DFT results

RbZnAs [P-6m2, #187] by GGA-PBEsol => lowest optical phonon at the zone centre (negative if imaginary) 70.65 cm⁻¹
RbNaCdS2 [I-4m2, #119] by GGA-PBEsol (remark: without LO-TO splitting) => top optical phonon 291 cm-1